Computed values

| Compound | Space group | Method | Relative energy ΔE of the rutile-type structure (RPA) [meV per atom] | abs(ΔE_RPA) relative to the rutile phase [meV per atom] |
|---|---|---|---|---|
| cubic RhSr₂ | Fm-3m | the RPA on a second structure type (on r2SCAN's orbitals) | 10 | 10 |
| cubic Cd₂Zn | Fm-3m | the RPA on a second structure type (on r2SCAN's orbitals) | 206 | 206 |